First-principles data

Q: What does r2SCAN-L give for cubic barium fluoride [Fm-3m]?
A: The frequency of the q = 0 transverse optical mode is 183 cm^-1.
Measurements on it find a zone-centre TO phonon of 184 cm⁻¹ (infrared absorption).

Q: What does r2SCAN+rVV10 give for K3YF6 (potassium hexafluoroyttrate) [P2_1/c] (remark: the highest polar mode's)?
A: The frequency of the q = 0 transverse optical mode is 419 cm^-1.